{"compound": "ceria (CeO2)", "space_group": "Fm-3m, no. 225", "system": "at 2 GPa", "experimental value": "CeO2 (cubic, Fm-3m) at ambient pressure: band gap = 3.2 eV", "method": "DFT (LDA)", "computed band gap Eg [eV]": 2.00}
{"compound": "Mg1 Se4 Zn3", "space_group": "Cm, no. 8", "method": "DFT-PBE", "E_f [eV/atom]": -0.84}
{"compound": "L12 ZrIr3", "space_group": "Pm-3m, no. 221", "system": "+3% biaxial strain in the (001) plane, other dimensions held", "method": "DFT-PBEsol", "e-ph resistivity at room temperature (I ∥ ab) [uOhm cm]": 13.53, "c-axis electron-phonon resistivity at room temperature [uOhm cm]": 12.59, "λe-ph": 0.419, "electron MFP at room temperature [nm]": 7.995}
{"compound": "alpha-LiAlO2", "space_group": "R-3m", "system": "+1.6% biaxial strain in the (11-20) plane", "method": "MACE-MPA-0 (machine-learned potential)", "strain energy [meV per atom]": 4.561, "mean in-plane normal stress in the tension-positive convention [GPa]": 5.319}